DFT results

| Crystal | Space group | System | Functional | Remark | Result | experimental value |
|---|---|---|---|---|---|---|
| IrAl5 | Pmmm | +2.4% biaxial strain in the (010) plane, other dimensions held | r2SCAN | - | lowest optical phonon frequency at Γ (imaginary shown as negative) 105.2 1/cm | - |
| NbNi₄Ga | C2/m | +2% biaxial strain in the (010) plane | SevenNet-0 (machine-learned potential) | without LO-TO splitting | highest optical phonon frequency at Γ 243 1/cm | - |
| BTaO₄ | F4̄3m | - | MS0 | - | calculated bandgap energy 5.35 eV | - |
| TaNbCN | P3̄m1 | - | PBEsol | - | ρ(300 K) 42.4 micro-ohm cm | - |
| K₂HgSe | Fm3̄m | - | vdW-DF | - | calculated bandgap energy 1.85 eV | - |
| Ca2NiPtN | P4/mmm | - | HSE06 | - | D(E) averaged from about 0.2 eV below to about 0.2 eV above EF 0.323 states/eV per atom; shear modulus (VRH average) 48.02 GPa; isotropic Young's modulus in the Voigt–Reuss–Hill (VRH) scheme 122.4 GPa; C11 144.8 GPa; C12 40.07 GPa; C13 45.09 GPa | - |
| Rh₃In | I4/mmm | on the lattice of Pd3In | r2SCAN | - | ρλ figure of merit for basal-plane transport 21.01 10⁻¹⁶ Ω m²; ρ0λ along c 28.90 10⁻¹⁶ Ω m² | - |
| MnSF | P3m1 | - | rVV10 | not the ground state | formation energy from the elements -1.36 eV atom⁻¹ | - |
| SrGaAlSe₄ | P4/nbm | - | r²SCAN+D3(BJ) | without LO-TO splitting | highest optical phonon frequency at Γ 407 1/cm | - |
| BaAuSn | Imm2 | - | MS1 | doubtful: it includes the strain energy of another functional's geometry | formation energy from the elements -0.82 eV atom⁻¹ | - |
| Ge₃Si | Pmma | +1.5% biaxial strain in the (010) plane | r2SCAN | - | lattice parameter along the a axis 4.029 Å; cell length b 3.947 Å; cell length c 11.36 Å; mass per unit volume 4.523 g/cc; nearest-neighbor distance averaged over all atoms 2.434 Å; shortest Si–neighbor distance in the first coordination shell 2.419 Å | - |
| Sb2S2Te | R-3m | +1.5% biaxial strain in the (0001) plane, other dimensions held | r²SCAN+D3(BJ) | - | nearest-neighbor distance averaged over all atoms 2.789 Å; shortest Sb–neighbor distance in the first coordination shell 2.700 Å; longest Sb bond length in the first coordination shell 2.700 Å | - |
| LiYAuIn | F4̄3m | - | LDA | - | lowest optical phonon frequency at Γ (imaginary shown as negative) 122.1 1/cm | - |
| Hg2ZnSeTe2 | Imm2 | - | HSE06 | - | calculated direct gap Eg,dir 0.357 eV; direction-averaged hole mass mh (harmonic mean) 0.081 mₑ | - |
| Rh3NiGa2 | P-3m1 | +1.5% shear strain between [0001] and [11-20] | rVV10 | - | D(E) averaged from about 0.2 eV below to about 0.2 eV above EF 0.832 states/eV per atom; degree of spin polarisation around EF -40.86 %; highest spin moment of any atom 0.665 μ_B | - |
| CsSr2F5 | I4/mmm | - | r2SCAN | - | mass per unit volume 4.213 g/cc; nearest-neighbor distance averaged over all atoms 2.471 Å; lattice parameter along the a axis 4.718 Å; cell length c 14.27 Å; ⟨dNN⟩ (Sr site, 5-fold coordination) 2.366 Å | - |
| GaO (gallium monoxide) | Imm2 | +1% uniaxial strain along [010], other dimensions held | r2SCAN | - | low-frequency dielectric constant 7.7 | - |
| La3AsPSe | C2/c | - | HSEsol+SOC | - | V/N 27.7 Å^3/atom | - |
| ScGaAl₂N₄ | Pmm2 | - | vdW-DF2 | doubtful | direction-averaged hole mass mh (harmonic mean) 0.961 mₑ | - |
| CsNaPdO₂ | C2/m | - | HSE06 | - | calculated direct gap Eg,dir 2.240 eV | - |
| Sn₂GeSi | P4̄m2 | - | GFN1-xTB (tight binding) | - | K0 66 GPa | - |
| La2Se3 | Fddd | - | HSE06 | - | calculated bandgap energy 2.60 eV | La2Se3 (I-43d): band gap 2.3 eV |
| Ni₄LiCu | P2/m | - | LDA | - | D(E) averaged from about 0.4 eV below to about 0.4 eV above EF 1.322 states/eV per atom; degree of spin polarisation around EF -34.71 %; highest spin moment of any atom 0.385 μ_B | - |
| CaMg2Pd3 | P4/mmm | on the lattice of CaMg2Ag3 | HSE06 | - | calculated bandgap energy 0.00 eV | - |
| ZrS3 | P21/m | -1.2% biaxial strain in the (001) plane | LDA | - | strain energy per atom 2.847 meV per atom; average in-plane stress (tensile positive) -2.003 GPa | - |
| Rb₂VF₄ | I4/mmm | +1% biaxial strain in the (001) plane, other dimensions held | LC-ωPBE | - | highest spin moment of any atom 2.446 μ_B; strain energy per atom 1.270 meV per atom; average in-plane stress (tensile positive) 1.125 GPa | - |
| Sr₂CuAl | R3m | - | PET-OMat-S (machine-learned potential) | - | V/N 33.6 Å^3/atom | - |
| Cu₂SiS₂Te | Imm2 | - | PBEsol | - | V/N 19.6 Å^3/atom | - |
| BaMg4GeSi2 | P4/mmm | - | PET-OMat-S (machine-learned potential) | - | formation energy from the elements -0.32 eV atom⁻¹ | - |
| ScZrAl | I4mm | - | PBEsol | - | V/N 20.3 Å^3/atom | - |
| NbS₂ (niobium disulfide) | R3̄m | - | r2SCAN | - | D(E) averaged from about 0.4 eV below to about 0.4 eV above EF 0.512 states/eV per atom | - |
| Mg3Nb2O8 | C2/m | - | HISS | - | V/N 11.6 Å^3/atom | - |